DFT results

At the rev-vdW-DF2 level, orthorhombic B₃N₄Sc [No. 25] (remark: doubtful) shows a density of states within about 0.2 eV of the Fermi level of 0.077 states/eV per atom.